Computed values

According to HSE06 (relaxed in HSE06), fluorine substituting for oxygen in amorphous InGaZnO4 with a low density of 4.75 g/cm³ (O site originally coordinated by three Zn at 1.95, 2.00 and 2.05 Å and one In at 2.06 Å) (remark: a learned potential made the glass; not checked against measurements; one site in one model) has a transition level (+/-) below Ec of -0.85 eV.